Calculated properties

- orthorhombic FeLi₂O₄Sc (space group #74): r2SCAN+U electron effective mass me* along the a direction 0.79 mₑ, me*[010] 5.5 mₑ
- AgCo(SO4)2 (space group P-1): r2SCAN+U electron effective mass at 13° from the b axis 24 mₑ